Calculated properties

We ran r2SCAN+rVV10 on RbSiTe₃ (P1̄) and found that its electric field gradient Vzz at Rb is 1.90 ×10²¹ V/m², its Rb quadrupolar asymmetry parameter ηQ is 0.48, its Rb quadrupolar coupling constant CQ (absolute value) is 6.15 MHz, its max. NQR freq. (Rb) is 3.19 MHz, its electric field gradient Vzz at Si is -2.15 ×10²¹ V/m² and its Si quadrupolar asymmetry parameter ηQ is 0.51. We ran r2SCAN + SOC on Sr₂LaInSe₄ (P2/m) and found that its bandgap (r2SCAN, SOC included) is 0.20 eV. We ran r2SCAN+U on NaSn2MoF8 (P-1) and found that its 5s orbital population per Sn atom (occupied states) is 1.7, its occupied Sn 5s band centre relative to the VBM is -3.75 eV, its 5p orbital population per Sn atom (occupied states) is 0.9, its occupied Sn 5p band centre relative to the VBM is -4.00 eV, its 4d orbital population per Mo atom (occupied states) is 3.8 and its occupied Mo 4d band centre relative to the VBM is -2.54 eV. We ran r2SCAN meta-GGA on AgIr₂O₆ (P3̄1m) and found that its atomic volume is 12.1 Å³/atom. When suzukiite (BaVSi₂O₇) is calculated with r2SCAN+U, the average spin moment per V atom including induced moments is 1 μ_B. We ran r2SCAN+rVV10 shifted to the HSE06 gap on Cs₃PaCl₈ (I4̄2m) and found that its photon energy at which the direct absorption coefficient reaches 1 μm⁻¹ is 3.20 eV, its calculated optical absorption onset relative to Eg is 0.07 eV, its photon energy at which the direct absorption coefficient reaches 10 μm⁻¹ is 3.72 eV, its linear absorption coefficient (direct transitions, 589 nm) is 0.00 per μm and its limiting efficiency of a 0.5-micrometre-thick solar cell based on the direct absorption spectrum is 2.9 %. When ScMo₂B₂ (P4/mbm) is calculated with r2SCAN meta-GGA, the ε2 at 3 eV excluding the intraband (Drude) term is 20 and the ε2 at 5 eV excluding the intraband (Drude) term is 12. We ran r2SCAN meta-GGA on Hf₂TiNiRh₂Al₃ (Amm2) and found that its avg. Bader vol. (Hf) is 13.7 Å3, its avg. Bader vol. (Ti) is 10.5 Å3, its avg. Bader vol. (Ni) is 24.2 Å3, its avg. Bader vol. (Rh) is 25.2 Å3 and its avg. Bader vol. (Al) is 9.8 Å3.